First-principles data

compound, space group, case, method, remark, result
diffusion of the interstitial H along the coincidence interface of tetragonal MoSi2(110) with Ru(0001), -, "matched at 7:19 surface cells, rotated by 4.2°, Ru strained by 1.6% and 1.3%", r2SCAN, this method missed its lab check; an idealized interface, segregation energy from the same defect in bulk MoSi2 (negative if bound) -1.00 eV
indium monophosphide (InP), -, "phosphorus–phosphorus defect pair (P_In–P_In), charge +2, Cs symmetry, local vibrational mode: the 12th highest of 12 found about its light atoms, in a phonon gap", r2SCAN, "the defect has a further local mode, which wasn't calculated; further local modes may be missing; may depend on the cell's size and k-points", "share of the mode's kinetic energy (on the defect's P with the longer distance to its nearest P) 0.25; share of the mode's kinetic energy (on a P 2.29 Å from the defect's P, the higher in share of 2 such) 0.14; share of the mode's kinetic energy (on a P 2.29 Å from the defect's P, the lower in share of 2 such) 0.13; share of the mode's kinetic energy (on a nearby In) 0.08; angle of the motion from a ⟨110⟩ direction (for the defect's P with the longer distance to its nearest P) 1 degrees"
hafnium zirconate (HfZrO4), #7, "substitutional tantalum on the hafnium site (Ta_Hf), polar orthorhombic phase, Hf and Zr in alternate (001) planes, charge -2, spin 1/2, about C1 symmetry, nucleus: O with 1 Ta at 2.06 Å, 1 Hf at 2.13 Å and 1 Zr at 2.15 Å, 2.06 Å from the atom with the most spin", PBEsol on HSE06 geometries, this charge is never the stable one, isotropic ¹⁷O hyperfine coupling a 1.30 MHz; axial ¹⁷O hyperfine coupling b (A∥ = a + 2b) -3.40 MHz; quadrupole coupling eQVzz/h of ¹⁷O 2.04 MHz; net spin on the atom (in its Voronoi cell) 0.040 electrons
gaseous RhH(PF3)3, -, name: hydridotris(trifluorophosphine)rhodium, binary-encounter-Bethe (BEB) theory on G0W0 levels//ωB97X-D3(BJ), not checked against measurements, peak total electron-impact ionization cross section 24.1 Å²; electron energy at the peak of the ionization cross section 102 eV